Calculated properties

the aqueous cleavage of the Ga-O bond of [Ga(OH)3-OSi(OH)3]⁻ (a cluster model of a silicate of Ga) by H2O2 (keeping its O-O bond), 3 further explicit waters, etchant at 1 mol/L, a path on which the metal first binds the new group
functional: ωB97M-V/SMD//B3LYP-D4
remark: this method missed its lab check; includes the metal's uptake of water; the metal may hold too few waters; forms with a further bridge, which can be much lower, were left out
ΔG‡(TS1) vs. separated reactants (Ga–O formation + H transfer, 25 °C): 43.9 kJ/mol

Si-H bond oxidation of SiF3-H by H2O2/HCl in water, 3 extra waters included explicitly, relative to the preassociated etchant at 1 M, multistep oxidation path
functional: ωB97M-V/C-PCM//B3LYP-D4
remark: this method missed its lab check; in ωB97M-V/SMD it lies below a neighboring minimum, so is no barrier from that side
ΔG‡(TS1) vs. separated reactants (Si–O formation + H transfer, 25 °C): 48.6 kJ/mol

the aqueous oxidation of the Si-Ge bond of Si(OH)2F-GeH3 (a cluster model of SiGe) by H2O2, 3 further explicit waters, etchant at 1 mol/L, multistep oxidation
functional: LC-ωPBE-D3(BJ)/SMD//B3LYP-D4
remark: this method missed its lab check; in ωB97M-V/SMD it lies below a neighboring minimum, so is no barrier from that side
ΔG‡(TS1) vs. separated reactants (Si–O formation + H transfer, 25 °C): 46.5 kJ/mol

the aqueous cleavage of the Si-O bond of Si(OSiH3)(OH)2-OSiH3 (a cluster model of SiO2) by H3PO4, 3 further explicit waters, etchant at 1 mol/L, associative path
functional: PBE0-D3(BJ)/SMD//B3LYP-D4
remark: this method missed its lab check
ΔG‡(TS1) vs. separated reactants (Si–O formation + H transfer, 25 °C): 53.6 kJ/mol

the aqueous cleavage of the Si-C bond of SiF3-CH2OH (a cluster model of a low-k film, as made or after a plasma) by HF2⁻, 3 further explicit waters, etchant at 1 mol/L, associative path
functional: ωB97M-V/SMD//B3LYP-D4
remark: this method missed its lab check; no saddle was found, so a constrained structure stands in for it; in ωB97M-V/SMD it lies below a neighboring minimum, so is no barrier from that side
relative Gibbs energy of TS1 (Si-F formation, 25 °C, separated reactants taken as zero): 22.3 kJ/mol

aqueous oxidation of the Si-C bond in SiF3-CH2SiH3, a cluster model of SiC or SiCO, by the HO2⁻ anion, reactants plus 3 explicit H2O, etchant conc. 1 M, multistep oxidative route
functional: DLPNO-CCSD(T)/CBS//B3LYP-D4 plus ωB97M-V/SMD solvation
remark: this method missed its lab check; no saddle was found, so a constrained structure stands in for it; in ωB97M-V/SMD it lies below a neighboring minimum, so is no barrier from that side
relative Gibbs energy of TS1 (Si-O formation, 25 °C, separated reactants taken as zero): 21.9 kJ/mol

SiH(OSiH3)(SiH3)-SiH3 cluster model of Si native oxide with its Si-Si bond oxidized by H2O2 and NH3 in aqueous solution, 3 extra waters included explicitly, relative to the preassociated etchant at 1 M, multistep oxidation path
functional: PBE0-D3(BJ)/SMD//B3LYP-D4
remark: this method missed its lab check; in ωB97M-V/SMD it lies below a neighboring minimum, so is no barrier from that side
ΔG‡(TS1) vs. separated reactants (Si–O formation + H transfer, 25 °C): 34.7 kJ/mol

aqueous cleavage of the Si-O bond of Si(OSiH3)2(O⁻)-OSiH3 (a cluster model of SiO2 in an alkali) by water (helped by H3PO4), associative attack at 1 molar etchant, with 3 more water molecules included explicitly
functional: PBE0-D3(BJ)/SMD//B3LYP-D4
remark: this method missed its lab check; in ωB97M-V/SMD it lies below a neighboring minimum, so is no barrier from that side
relative Gibbs energy of TS1 (Si-O formation, 25 °C, separated reactants taken as zero): 0.4 kJ/mol
Gibbs free energy change at 25 °C from the isolated reactants to the third transition state (transfer of hydrogen): -3.9 kJ/mol

reaction of the F⁻ anion with Si(OSiH3)F2–OSiH3 (model compound for SiO2) that cleaves the Si–O linkage in water, associative attack at 1 molar etchant, with 2 more water molecules included explicitly
functional: DLPNO-CCSD(T)/CBS//B3LYP-D4 plus ωB97M-V/SMD solvation
remark: this method missed its lab check; no saddle was found, so a constrained structure stands in for it; in ωB97M-V/SMD it lies below a neighboring minimum, so is no barrier from that side
relative Gibbs energy of TS1 (Si-F formation, 25 °C, separated reactants taken as zero): 34.0 kJ/mol

breaking of the Ge-Si bond in a cluster model of SiGe, Ge(SiH3)(OH)2-SiH3, on reaction with HF2⁻ in the aqueous phase, associative attack at 1 molar etchant, with 6 more water molecules included explicitly
functional: PBE0-D3(BJ)/SMD//B3LYP-D4
remark: this method missed its lab check; no saddle was found, so a constrained structure stands in for it
relative Gibbs energy of TS1 (Ge-F formation, 25 °C, separated reactants taken as zero): 60.4 kJ/mol

reaction SiF3-SiH2SiH3 + F⁻ (Si-Si cleavage, aqueous, Si cluster model), associative attack at 1 molar etchant, with 3 more water molecules included explicitly
functional: DLPNO-CCSD(T)/CBS//B3LYP-D4 plus ωB97M-V/SMD solvation
remark: this method missed its lab check; no saddle was found, so a constrained structure stands in for it
relative Gibbs energy of TS1 (Si-F formation, 25 °C, separated reactants taken as zero): 27.8 kJ/mol

reaction of the F⁻ anion with SiH2(OH)–GeH3 (model compound for SiGe) that cleaves the Si–Ge linkage in water, associative attack at 1 molar etchant, with 3 more water molecules included explicitly
functional: r²SCAN-D4/SMD//B3LYP-D4
remark: this method missed its lab check; no saddle was found, so a constrained structure stands in for it
relative Gibbs energy of TS1 (Si-F formation, 25 °C, separated reactants taken as zero): 30.5 kJ/mol

H3O⁺ attack on SiH(SiH3)F-SiH3 (a molecular model of silicon) in water with hydrolysis of the Si–Si bond, associative attack at 1 molar etchant, with 3 more water molecules included explicitly
functional: r²SCAN-D4/SMD//B3LYP-D4
remark: this method missed its lab check; no saddle was found, so a constrained structure stands in for it; probably too high, as the hydronium must stay beside the bond
relative Gibbs energy of TS1 (Si-O formation, 25 °C, separated reactants taken as zero): 74.0 kJ/mol

oxidation of the Ge–Si bond in the SiGe cluster model Ge(SiH3)2(OH)-SiH3 by H2O2 in aqueous solution, reactants plus 3 explicit H2O, etchant conc. 1 M, multistep oxidative route
functional: LC-ωPBE-D3(BJ)/SMD//B3LYP-D4
remark: this method missed its lab check; in ωB97M-V/SMD it lies below a neighboring minimum, so is no barrier from that side
relative Gibbs free energy of TS1 (Si-O bond forming and 2 H transfers, 25 °C, separated reactants set to zero): 79.1 kJ/mol
G(TS2) − G(separated reactants) for H transfer at 25 °C: 78.6 kJ/mol

oxidation of the In–N bond in the InN cluster model In(OH)2(H2O)-NH2 by H2O2 in aqueous solution, reactants plus 3 explicit H2O, etchant conc. 1 M, multistep oxidative route
functional: ωB97M-V/SMD//B3LYP-D4
remark: this method missed its lab check; includes the metal's uptake of water; the metal may hold too few waters
ΔG‡(TS1) vs. separated reactants (In–O formation + H transfer, 25 °C): 22.2 kJ/mol

Si-C bond cleavage of the SiF3-C6H5 cluster by F⁻ in aqueous solution (pristine or plasma-exposed low-k film model), associative attack at 1 molar etchant, with 3 more water molecules included explicitly
functional: r²SCAN-D4/SMD//B3LYP-D4
remark: this method missed its lab check; no saddle was found, so a constrained structure stands in for it
relative Gibbs energy of TS1 (Si-F formation, 25 °C, separated reactants taken as zero): 27.7 kJ/mol